[MACE-MPA-0 (machine-learned potential)] Al2B2NiV2 (space group Cmmm), (001)-plane biaxial strain: -2%: total energy per atom referenced to zero strain = 9.132 meV per atom, average in-plane stress (σxx + σyy)/2 (tensile > 0) = -6.812 GPa